GGA-PBE predicts that Ru incorporated on the Mo sublattice (Ru_Mo) in hexagonal Nb2MoCN2 (P-6m2, hexagonal) (1/4 substitution) has a density of states within about 0.4 eV of the Fermi level of 0.392 states/eV per atom.
r²SCAN+rVV10 predicts that tetragonal AlIn (P4/mmm, tetragonal) has a density of states within about 0.4 eV of the Fermi level of 0.397 states/eV per atom.
LDA predicts that rhombohedral TiMoS4 (R3m, rhombohedral) has a density of states within about 0.4 eV of the Fermi level of 0.295 states/eV per atom.
r²SCAN predicts that orthorhombic NbVN2 (Pmm2, orthorhombic) (remark: doubtful: the average over energy may be far from the value at the Fermi level itself, and can even change the other way) has a density of states within about 0.4 eV of the Fermi level of 0.156 states/eV per atom.
WC gives hexagonal WN (P-6m2, hexagonal) a density of states within about 0.4 eV of the Fermi level of 0.523 states/eV per atom.
GGA-PBEsol gives monoclinic Mo2Pt4NiSi5 (Pm, monoclinic) a density of states within about 0.4 eV of the Fermi level of 0.463 states/eV per atom.
GFN1-xTB (tight binding) gives monoclinic Si8GeC5Sn2 (Cm, monoclinic) a density of states within about 0.4 eV of the Fermi level of 0.125 states/eV per atom and an energy of mixing from Si4Ge3Sn and Si4C3Sn in the P3m1 structure of 76.69 meV/atom.
r²SCAN+rVV10 predicts that neutral N in an interstitial position (N_i) in hcp Mg (P63/mmc, hexagonal) (36-atom host supercell) has a density of states within about 0.4 eV of the Fermi level of 0.355 states/eV per atom.
WC predicts that As incorporated on the P sublattice (As_P) in tetragonal In4NP2Sb (P-4m2, tetragonal) (1/8 substitution) (remark: doubtful) has a density of states within about 0.4 eV of the Fermi level of 0.130 states/eV per atom.
LDA gives neutral antisite vanadium on the Re sublattice in orthorhombic VRe2TaO8 (Cmmm, orthorhombic) (24-atom host supercell) a density of states within about 0.4 eV of the Fermi level of 0.437 states/eV per atom, a spin polarisation near the Fermi level of 7.89 %, a net spin moment of the cell of 1.522 μB and a largest spin moment on one atom of 0.867 μB.
r²SCAN gives HfNbMo2Co4Si4 (Pm) (remark: doubtful: the average over energy may be far from the value at the Fermi level itself, and can even change the other way) a density of states within about 0.4 eV of the Fermi level of 0.561 states/eV per atom.
WC predicts that orthorhombic Ru2TaNbO8 (Immm, orthorhombic) has a density of states within about 0.4 eV of the Fermi level of 0.643 states/eV per atom.
GGA-PBEsol gives Ru incorporated on the Co sublattice (Ru_Co) in tetragonal Co2HfSi2 (I4/mmm, tetragonal) (1/10 substitution) a density of states within about 0.4 eV of the Fermi level of 0.531 states/eV per atom.
PBE+D3(BJ) gives Ge incorporated on the As sublattice (Ge_As) in tetragonal Zr2AlAsTe2 (P-4m2, tetragonal) (x_Ge = 25%) a density of states within about 0.4 eV of the Fermi level of 0.275 states/eV per atom.
GGA-PBEsol gives Sb incorporated on the Sn sublattice (Sb_Sn) in trigonal SnSi2Ge3 (P3m1, trigonal) (1/4 substitution) a density of states within about 0.4 eV of the Fermi level of 0.164 states/eV per atom.
r²SCAN gives Sb incorporated on the Sn sublattice (Sb_Sn) in rhombohedral Au5Sn (R32, rhombohedral) (1/4 substitution) (remark: doubtful) a density of states within about 0.4 eV of the Fermi level of 0.248 states/eV per atom.
r²SCAN gives a neutral vacancy (V_Li) in bcc Li (32-atom host supercell) a density of states within about 0.4 eV of the Fermi level of 0.443 states/eV per atom.
GGA-PBEsol predicts that orthorhombic Ta3CN2 (Ama2, orthorhombic) has a density of states within about 0.4 eV of the Fermi level of 0.223 states/eV per atom.
GGA-PBEsol predicts that a neutral Ga-on-In antisite in AuInGa (F-43m) (24-atom cell) (remark: doubtful) has a density of states within about 0.4 eV of the Fermi level of 0.306 states/eV per atom.
GGA-PBE predicts that orthorhombic FeNiB2 (Amm2, orthorhombic) has a density of states within about 0.4 eV of the Fermi level of 0.446 states/eV per atom, a spin polarisation near the Fermi level of -6.86 % and a largest spin moment on one atom of 1.162 μB.
GGA-PBE gives InAlBAs3 (P3m1) a density of states within about 0.4 eV of the Fermi level of 0.072 states/eV per atom.
r²SCAN gives Fe7NiB4 (Amm2) a density of states within about 0.4 eV of the Fermi level of 0.470 states/eV per atom, a spin polarisation near the Fermi level of -39.03 % and a largest spin moment on one atom of 2.523 μB.
LDA gives a neutral H interstitial in TaMoSe2Te2 (P3m1) (24-atom cell) a density of states within about 0.4 eV of the Fermi level of 0.303 states/eV per atom.
LDA gives W incorporated on the Hf sublattice (W_Hf) in hexagonal HfZr2N3 (P-6m2, hexagonal) (x_W = 25%) a density of states within about 0.4 eV of the Fermi level of 0.305 states/eV per atom.